Calculated properties

| compound | space group | system | theory | remark | principal ²⁷Al hyperfine value (smallest in size) [MHz] | principal ²⁷Al hyperfine value (middle in size) [MHz] | principal ²⁷Al hyperfine value (largest in size) [MHz] |
|---|---|---|---|---|---|---|---|
| AlN | - | H$_\text{i}$-Zn$_\text{Al}$ complex, charge -1, spin 1/2, about Cs symmetry, nucleus: Al with 4 N at 1.84 to 1.91 Å, 3.9 Å from the atom with the most spin, mean of 2 alike | hybrid DFT (HSE06) | this charge is never the stable one; the isotropic part lacks core polarization | 34.5 | 34.6 | 45.1 |
| alpha-Al$_2$O$_3$ | R$\bar{3}$c, rhombohedral | Zr$_\text{Al}$-Ca$_\text{Al}$ complex, charge +2, spin 1, about C1 symmetry, nucleus: Al with 6 O at 1.80 to 2.03 Å, 1.97 Å from the atom with the most spin, mean of 2 alike | hybrid DFT (HSE06) | the isotropic part lacks core polarization | -7.54 | -7.89 | -8.64 |